r²SCAN predicts that C15 LaRu2 [Fd-3m] (remark: the magnetic order is undecided) has a net magnetic moment μ of 0.00 μ_B/atom.